Computed values

Task: estimate the LDA on r²SCAN+rVV10 geometries result for an antipolar Pbca ZrO2 (001) slab in vacuum (8 cation layers) (indices in the a, b, c = 10.1, 5.3, 5.1 Å setting, adsorbate-free) (remark: not checked against measurements).
Answer: surface energy per unit area (mean of both faces) 1.93 J/m^2, E_rel (reference: bulk monoclinic P21/c) 425.5 meV per cation, energy of the parent bulk crystal relative to the bulk monoclinic (P21/c) phase 26.4 meV per cation and absolute value of the vacuum-level discontinuity across the film 0.00 eV

Q: What does HSE06 on r²SCAN+rVV10 geometries give for a substrate-free HfO2 film 6 cation layers thick, cut parallel to the (100) plane of the monoclinic P21/c crystal (1 O removed per 27 Å² of each surface, with 2 F added in place of each) (remark: not checked against measurements)?
A: The surface energy per unit area (mean of both faces, relative to the crystal and free HF and H2O at 0 K) is 0.41 J/m^2, the relative energy (references: monoclinic P21/c bulk, free HF and free H2O, 0 K) is 117.0 meV per cation, the energy of the exchange reaction between the bare film and HF, evolving H2O, per O replaced by 2 F (negative if exothermic) is -2.391 eV, the absolute value of the vacuum-level discontinuity across the film is 0.00 eV and the ionisation potential shift relative to the clean slab (measured from the bulk valence band maximum, averaged over the two faces) is 1.25 eV.

Q: What does r²SCAN+rVV10 give for a substrate-free Hf0.5Zr0.5O2 film 8 cation layers thick, cut parallel to the (100) plane of the tetragonal P42/nmc crystal (2 O replaced (2 F for each) per 37 Å² surface cell per side, layer-by-layer Hf/Zr ordering, indices of the 3.6 × 3.6 × 5.2 Å bulk cell) (remark: not checked against measurements; it may have no barrier to the lower form; only metastable)?
A: The surface energy per unit area (mean of both faces, relative to the crystal and free HF and H2O at 0 K) is -0.29 J/m^2, the relative energy (references: monoclinic P21/c bulk, free HF and free H2O, 0 K) is 11.0 meV per cation, the E_rel with respect to the lowest minimum located for this film is 42 meV per cation and the absolute value of the vacuum-level discontinuity across the film is 0.00 eV.